monoclinic ZrO$_{2}$ [P2$_{1}$/c, #14], N substitutional on O neighboring a Mg substitutional on Zr (N$_\text{O}$–Mg$_\text{Zr}$), charge +3, on the O site with 3 Zr at 2.05 to 2.16 Å, atom: Mg with 6 O at 1.96 to 2.24 Å, part of the defect by r2SCAN ΔSCF (remark: such values missed their lab check, which had only other elements; the frozen core may make Mg's shifts 10 to 20% too large) → Mg 2p core-level shift with respect to Mg_Zr in the -2 charge state 1.03 eV, Mg 2p initial-state CLS vs. Mg_Zr (q = -2) 1.15 eV, final-state relaxation contribution to the Mg 2p BE shift (reference: Mg on the Zr sublattice at charge -2) -0.12 eV
zinc-blende BN, Mg substitutional on B neighboring a C substitutional on B (Mg$_\text{B}$–C$_\text{B}$), charge -2, atom: Mg with 4 N at 1.81 to 1.85 Å, part of the defect by PBEsol ΔSCF on r2SCAN geometries (remark: such values missed their lab check, which had only other elements; the frozen core may make Mg's shifts 10 to 20% too large) → Mg 2p core-level shift with respect to Mg_B in the -1 charge state -0.29 eV